gallium zinc oxide (amorphous, 1 Ga per 1 Zn), Ga atom (bonded to 4 O; 1.97 Å from the defect) at an O vacancy (charge +2; the missing O was bonded to 2 Ga and 1 Zn; nearest metals Ga at 2.0 Å, Ga at 2.1 Å, Zn at 2.5 Å, Ga at 3.3 Å and Ga at 3.4 Å) | HSE06 on r²SCAN geometries (remark: such values missed their lab check; a learned potential made the glass) | NQCC C_Q for Ga-71: 39.7 MHz
indium gallium oxide (amorphous, 1 In per 2 Ga), Ga atom (bonded to 4 O; 3.01 Å from the defect) at interstitial H (charge -1; as H on metal; nearest metals Ga at 1.5 Å, Ga at 2.5 Å, Ga at 3.0 Å, Ga at 3.1 Å and Ga at 3.3 Å) | r2SCAN meta-GGA (remark: such values missed their lab check; a learned potential made the glass; usually not the lowest form at this charge; the sign means little, as η is near 1) | NQCC C_Q for Ga-71: 20.4 MHz | η_Q: 0.91
Ga2O3 in the amorphous phase, Ga atom (bonded to 4 O at 1.82 to 1.86 Å), pristine, quenched model 7 | r2SCAN meta-GGA (remark: such values missed their lab check; a learned potential made the glass; the sign means little, as η is near 1) | NQCC C_Q for Ga-71: 10.8 MHz | η_Q: 0.93
amorphous In-Ga-Zn oxide (In:Ga:Zn = 3:1:1), Ga atom (bonded to 4 O; 3.48 Å from the defect) at interstitial H (charge +1; as a hydroxyl; nearest metals Zn at 2.4 Å, In at 2.6 Å, In at 2.7 Å, In at 2.8 Å and In at 3.4 Å) | HSE06 on r²SCAN geometries (remark: such values missed their lab check; a learned potential made the glass; the sign means little, as η is near 1) | NQCC C_Q for Ga-71: -20.0 MHz
gallium zinc oxide (amorphous, 2 Ga per 1 Zn), Ga atom (bonded to 4 O; 2.13 Å from the defect) at an O vacancy (charge +2; the missing O was bonded to 2 Ga and 1 Zn; nearest metals Zn at 1.8 Å, Ga at 2.1 Å, Ga at 2.6 Å, Zn at 3.0 Å and Ga at 3.3 Å) | r2SCAN meta-GGA (remark: such values missed their lab check; a learned potential made the glass) | NQCC C_Q for Ga-71: 17.6 MHz | η_Q: 0.60
gallium zinc oxide (amorphous, 5 Ga per 1 Zn), Ga atom (bonded to 4 O; to 5 O without the defect; 2.53 Å from the defect) at an O vacancy holding two H (charge +2; as one H on metal and a hydroxyl; the missing O was bonded to 3 Ga; nearest metals Ga at 1.6 Å, Ga at 2.6 Å, Ga at 3.0 Å, Ga at 3.3 Å and Ga at 3.3 Å) | LAK on r²SCAN geometries (remark: such values missed their lab check; a learned potential made the glass) | NQCC C_Q for Ga-71: 16.5 MHz
indium gallium oxide (amorphous, 2 In per 1 Ga), Ga atom (bonded to 5 O; 3.83 Å from the defect) (the lower in coupling of 2 such) at interstitial H (charge -1; as H on metal; nearest metals Ga at 1.8 Å, In at 1.9 Å, Ga at 2.5 Å, Ga at 2.9 Å and Ga at 3.1 Å) | LAK on r²SCAN geometries (remark: such values missed their lab check; a learned potential made the glass; usually not the lowest form at this charge) | NQCC C_Q for Ga-71: 12.6 MHz
a-InGaZnO (In:Ga:Zn = 2:3:1), Ga atom (bonded to 4 O at 1.78 to 1.89 Å), pristine, quenched model 5 | HSE06 on r²SCAN geometries (remark: such values missed their lab check; a learned potential made the glass) | NQCC C_Q for Ga-71: -20.5 MHz
indium gallium oxide (amorphous, 1 In per 5 Ga), Ga atom (bonded to 5 O; 3.87 Å from the defect) at an O vacancy (charge 0; the missing O was bonded to 3 Ga; nearest metals Ga at 1.7 Å, Ga at 2.2 Å, Ga at 2.2 Å, Ga at 3.4 Å and Ga at 3.5 Å) | r2SCAN meta-GGA (remark: such values missed their lab check; a learned potential made the glass; includes a lasting rearrangement of the glass) | NQCC C_Q for Ga-71: 20.4 MHz | η_Q: 0.10
a-InGaZnO (In:Ga:Zn = 1:4:1), Ga atom (bonded to 5 O at 1.88 to 1.98 Å), pristine, quenched model 4 | r2SCAN meta-GGA (remark: such values missed their lab check; a learned potential made the glass; the sign means little, as η is near 1) | NQCC C_Q for Ga-71: 14.8 MHz | η_Q: 0.99
a-InGaZnO (In:Ga:Zn = 3:2:1), Ga atom (bonded to 4 O; 2.95 Å from the defect) at an O vacancy (charge +2; the missing O was bonded to 1 In and 2 Ga; nearest metals Ga at 1.7 Å, In at 2.4 Å, Ga at 2.9 Å, Ga at 3.0 Å and In at 3.4 Å) | r2SCAN meta-GGA (remark: such values missed their lab check; a learned potential made the glass; includes a lasting rearrangement of the glass) | NQCC C_Q for Ga-71: 19.4 MHz | η_Q: 0.35